Calculated properties

| formula | space group | system | theory | remark | result |
|---|---|---|---|---|---|
| CH3O* → CH3* + O* on the Ni/Si-terminated NiSi(010) surface (lattice parameters b < a < c) | - | - | r²SCAN+rVV10//rev-vdW-DF2 | not checked against measurements | reaction energy with each species adsorbed separately -1.46 eV |
| single Mn atom on S-deficient freestanding monolayer 1T-HfS2, with a closest pair of S atoms removed from the top and bottom surfaces | - | - | HSE06+rVV10 on r²SCAN+rVV10 geometries | not checked against measurements | penetration barrier through the sheet from the landing site 1.82 eV |
| gaseous InMe2(NMe3) | - | name: dimethyl(trimethylamine)indium | ωB97M-V//ωB97X-D3(BJ) | - | E(cation, optimized) − E(cation, neutral geometry) -1.05 eV; anion energy change on optimisation from the neutral molecule's geometry -0.48 eV |
| monoclinic ZnGaInO4 | P2/m, #10 | zinc self-interstitial, ordered cation distribution, stable (not metastable) configuration for each charge state | HSE06 hybrid DFT | the same atoms are lower as another defect; not checked against measurements | change in defect formation energy at -1.5% volumetric strain under hydrostatic deformation, charge state +2, Fermi level at the VBM 343 meV; change in defect formation energy at +1.5% volumetric strain under hydrostatic deformation, charge state +2, Fermi level at the VBM -331 meV; formation enthalpy change of the defect in charge state +2 with -2% equibiaxial strain in the (001) plane, Fermi energy at the valence-band edge -386 meV; formation enthalpy change of the defect in charge state +2 with +2% equibiaxial strain in the (001) plane, Fermi energy at the valence-band edge 380 meV; formation energy change ΔE_form at the VBM for defect charge +2 (uniaxial stress ∥ [100], -1% strain) -23 meV; formation energy change ΔE_form at the VBM for defect charge +2 (uniaxial stress ∥ [100], +1% strain) 16 meV |
| plasma-free, thermal ALD of TiSi2 on the Si-terminated (111) face of its C54 polymorph, dosing Ti(C6H6)2 before SiH3CH3 | - | doses: 10 Pa for 2 s then 100 Pa for 10 s, with 5 s purges | a mean-field microkinetic model on rev-vdW-DF2 (worse than guessing on published processes) | this model missed its lab check; the model has no sink for the precursor's carbon, so any that stays limits growth; saturation is unsure, as dense layers rebuild the surface; no growth of TiSi2, with solid SiC favoured; that may be false, as this functional puts deposition too far uphill | net GPC (Si, 400 °C) 0.00 atoms/nm²; net GPC (Ti, 400 °C) 0.00 atoms/nm² |
| crystalline Mo(C5H5)(CO)3H | - | molecular solid, space group: P21/c, formula units per primitive cell: 4 | rev-vdW-DF2 | - | density ρ 1.919 g/cm3; lattice constant along the unique axis 7.583 Å; Γ-point frequency of the lowest optical branch 17 cm^-1 |
| F-terminated bixbyite In2O3(111) (3.4 F nm⁻²) | - | reaction In(C2H5)2* + F* + Zn(C2H5)2(g) → In(C2H5)3* + ZnF(C2H5)(g) at a top In atom (originally bonded to 3 O and 3 F), surface area of 1.78 nm² per cell | RPBE//r²SCAN+rVV10 | not checked against measurements; a state may be metastable | energy of reaction for ligand uptake 1.64 eV |
| C40 TaSi2(0001) / 7 atomic planes of N-terminated rock-salt TiN(111) / C40 TaSi2(0001) junction | - | bottom/middle/top, surface cell ratio 3:7:3, ε_max = 3%, in-plane rotation of close-packed rows between adjacent crystals 17° (lower interface), 17° (upper interface) | r2SCAN meta-GGA | an idealized interface | d_interlayer (TiN/top TaSi2) 1.66 Å; closest N-Si approach between the TiN and the upper TaSi2 1.83 Å; closest N-Ta approach between the TiN and the upper TaSi2 2.05 Å; closest Ti-Si approach between the TiN and the upper TaSi2 2.94 Å; closest Ti-Ta approach between the TiN and the upper TaSi2 2.82 Å |
| zinc-blende GaAs | - | nitrogen–oxygen complex (N(As)–O(As)), charge +1, atom: Ga with 1 N at 1.97 Å and 2 As at 2.45 Å, 2.0 Å from the defect | HSE06 ΔSCF on r²SCAN geometries | such values missed their lab check, which had only other elements; one k-point can split like atoms by about 0.3 eV | binding-energy shift of the Ga 2p photoemission peak from its position in the defect-free material 1.17 eV |
| a shorted capacitor of tetragonal (P4mm) BaTiO3 (001) between Pt(001) electrodes | - | 17 cation planes thick, ending in BaO, at -1% biaxial strain, fcc Pt strained to fit the film, abrupt single-domain model | LDA on r²SCAN+rVV10 geometries | not checked against measurements | out-of-plane electric field E_film (negative if opposed to the polarization P) 1.1 MV/cm |
| reaction Cu(hfac)(cod)* → Cu(cod)* + hfac* on Cu(111) | - | cod: 1,5-cyclooctadiene, hfac: hexafluoroacetylacetonate | harmonic transition-state theory on optB88-vdW//rev-vdW-DF2 | the same calculation in rev-vdW-DF2 missed its lab check on barriers; no saddle was found on the path | 200 °C forward rate constant, log10(k/s⁻¹) 11.8; 300 °C forward rate constant, log10(k/s⁻¹) 12.2; 400 °C forward rate constant, log10(k/s⁻¹) 12.4; log10 of the reaction probability per incident gas molecule at 300 °C 0.0 |
| orthorhombic GeSe | - | silicon substitutional on germanium | HSE06 hybrid DFT | - | only thermodynamically stable charge state 0.00 e |
| cubic CaF2 | - | boron substitutional on fluorine | r²SCAN with HSE06 band edges | a charge may not be stable; an unsure finite-size correction; the host's gap may be too narrow | ε(2−/4−) − E_v 9.30 eV; E_c − ε(2−/4−) 0.14 eV |
| B1 MgO | - | germanium interstitial, in the lowest-lying minimum on its diffusion path | DFT (PBEsol) | not checked against measurements | Ω_rel at q = 0 37.1 Å3 |
| monoclinic MoBr4 | C2/m, #12 | - | RPBE//rev-vdW-DF2 | open d shells are described poorly without a U; only collinear orders in a small cell were searched | total magnetic moment per formula unit 0.91 μB; highest magnetic moment on any atom 0.73 μB |
| an extra Ru atom in amorphous WSi2 | - | relaxed from the largest voids, mean over sites | RPBE on r²SCAN geometries | the same calculation in r2SCAN missed its lab check; a learned potential made the glass; single hops understate the barrier to diffusion | minimum migration energy for one hop 1.12 eV; saddle-point energy of the lowest-barrier hop relative to bulk Ru -0.14 eV |
| CH3Cl/NiAl(110) with mixed Al/Ni termination | - | - | rev-vdW-DF2 | - | ZPE change on adsorption 0.02 eV; net Bader charge of the adsorbate -0.04 e; ΔΦ upon adsorption (1 adsorbate per 0.94 nm²) -0.61 eV; highest harmonic wavenumber of the adsorbate 3086 cm^-1 |
| a-SiO2/a-InGaZnO4 interface with a nearby oxygen vacancy | - | 3.1 Å into the amorphous InGaZnO4 from interface 2, total charge +1, reaction: H in the O vacancy → the vacancy + H on a nearby anion | HISS + transition-state theory with a kT/h prefactor | one path at one site in one model; not checked against measurements | lg(k_f/s⁻¹), ZPE-corrected, at 125 °C -1.5; lg(k_f/s⁻¹), ZPE-corrected, at 400 °C 4.6 |
| gaseous SiF3(NMe2) | - | - | PBE0-D3(BJ) | - | Si-F bond length (central atom to ligand) 1.576 Å; Si-N bond length (central atom to ligand) 1.671 Å; q(Si) of the central atom, IAO 1.99 e; Q_Bader of the central Si 3.29 e |
| cubic InCu4Mg | F-43m, #216 | - | PBEsol + Boltzmann transport | the same calculation in r2SCAN missed its lab check | phonon-limited electron mean free path at 295 K, calculated as ρλ divided by the phonon-limited resistivity 10.0 nm; current-weighted electron mean free path at 295 K 11.3 nm |
| amorphous HfO2 surface bearing 6.7 OH groups per nm² | - | reaction HfCl4 → HfCl3* + Cl* at a full inhibitor layer of iodoethane (bound by EtI → C2H5* + I*; 1.7 per nm²), less one molecule per cell,, lateral cell area 1.19 nm², under 10 Pa of gas | transition-state theory on rev-vdW-DF2//r²SCAN+rVV10 | not checked against measurements; one patch of a glass that a learned potential made; the product can fall back, so it assumes a further step that takes 1 s; with estimated vibrations | log10 of the net turnover frequency in s⁻¹ at 150 °C, neglecting competing reactions -13.0; log10 of the net turnover frequency in s⁻¹ at 250 °C, neglecting competing reactions -10.4; log10 of the net turnover frequency in s⁻¹ at 350 °C, neglecting competing reactions -8.6 |
| SiF3I adsorbed on Si-terminated PtSi(011) (axes b < a < c) | - | - | r²SCAN+rVV10//rev-vdW-DF2 | the same calculation in rev-vdW-DF2 missed its lab check on binding energies | harmonic Gibbs free energy of adsorption at 10 Pa and 200 °C 0.82 eV; harmonic Gibbs free energy of adsorption at 10 Pa and 300 °C 1.06 eV; harmonic Gibbs free energy of adsorption at 10 Pa and 400 °C 1.30 eV |
| interstitial F in amorphous Ga-Zn-O with an Ga/Zn atomic ratio of 1/5 | - | fluoride site at q = -1, F–Zn bond lengths 2.03 and 2.05 Å, Fermi level at the CBM, referenced to ½F2 | HSE06 (relaxed in HSE06) | a learned potential made the glass; not checked against measurements; one site in one model | defect formation energy, q = -1 -3.23 eV |
| Ni-doped polar orthorhombic Hf0.5Zr0.5O2 (Pca2₁) with Ni on 9.38% of cation sites and charge-compensating vacancies on 4.69% of O sites | - | fully relaxed (zero stress), one Zr15Hf14Ni3O61 SQS realization, single ferroelectric domain, Voigt axes 1 ∥ long lattice vector and 3 ∥ P counted from fluorite | r²SCAN+rVV10 | not checked against measurements | piezoelectric strain constant d33 -2.4 pm/V; piezoelectric strain constant d31 1.3 pm/V; piezoelectric strain constant d32 -2.3 pm/V; piezoelectric strain constant d15 1.6 pm/V; piezoelectric strain constant d24 15.2 pm/V; d33,f piezo coefficient of a clamped thin film (c-axis direction) -2.83 pm/V |
| heterogeneous reaction Co(CO)4(gas) + 2 SiHCl3(gas) + 2 H2(gas) → CoSi2(solid) + 4 CO(gas) + 6 HCl(gas) | - | - | ωB97M(2) with measured sublimation enthalpies and rev-vdW-DF2's formation energy of the solid | the same calculation in ωB97M-V missed its lab check | ΔH_rxn(298 K) 5.95 eV |
| the 180° domain wall on (10-10) in wurtzite Al0.333Sc0.333Ga0.333N | - | the zigzag inversion boundary IDB*, one random arrangement of 216 sites | r²SCAN+rVV10 | not checked against measurements | E_DW 206 mJ/m²; average barrier to domain-wall displacement by one step with the wall constrained to stay planar 356 mJ/m² |
| bare monoclinic ZrO2(-111) | - | ordered monolayer of the sulfonic acid C18H38O3S (R-SO3H → RSO3* + H*, R = octadecyl, H* on a surface anion), 2.25 molecules per nm², 1 per cell | rev-vdW-DF2 | this kind of calculation missed its lab check | ML thickness (top atom of uncoated substrate to top atom of film, leaving out H) 10.9 Å |
| the gas-phase reaction Pt(MeCp)Me3 + NH3 → PtMe3(NH2) + MeCpH | - | - | CCSD(T)//PBE0-D3(BJ) | not checked against measurements | 298 K reaction enthalpy 168.7 kJ mol⁻¹ |
| clean (0001) surface of ruthenium | - | Cl atom (bonded to 3 Ru of the surface) of the adsorbed product of the step HfCl4 → HfCl3* + Cl*, surface coverage 0.99 nm⁻² | PBEsol ΔSCF on r²SCAN+rVV10 geometries | not checked against measurements; the product may have lower forms | Cl 2p3/2 binding energy plus the adsorbate-free surface's work function minus the 2p3/2 binding energy of Cl bonded to Hf in gaseous HfCl4 -1.98 eV |
| bare Mo(110) | - | Cl atom (bonded to 3 Mo of the surface; one of 3 alike) of the adsorbed product of the step TiCl2* → TiCl* + Cl* (earlier: TiCl4 dissociates at its bond to Cl, then the fragment gives Cl to the face), coverage 0.89 per nm² | r²SCAN ΔSCF on r²SCAN+rVV10 geometries | its lab check passed, but had no case like this; the product may have lower forms | Cl 2p3/2 core-electron binding energy (CEBE) from E_F on a scale anchored to one measured line 199.35 eV |
| tetragonal (P42/nmc) Hf0.5Zr0.5O2:La with La at a cation-site fraction of 12.5% and compensating V_O at an O-site fraction of 3.12% | - | film constrained in plane to the (001) net of the polar phase, biaxially strained by 0%, own lowest-energy orientation, alloy modeled by one Hf14Zr14La4O62 SQS | r²SCAN+rVV10 | the tetragonal cell is distorted, and is tetragonal only on average | cell volume normalized per cation site 34.81 Å3; σ_in-plane, mean (+ tensile, − compressive) 1.9 GPa |
| Sc-doped polar orthorhombic ZrO2 (Pca2₁) with Sc on 6.25% of cation sites and charge-compensating vacancies on 1.56% of O sites | - | (001) layer, +3% biaxial strain, one quasi-random Zr30Sc2O63 structure, lowest polarization-inversion path found with no constraint on the path, 32 formula units | DFT-LDA | not checked against measurements; the path passes a structure below both polar states; its saddle is one of uniform reversal | energy barrier for polarization reversal 11.2 meV per formula unit |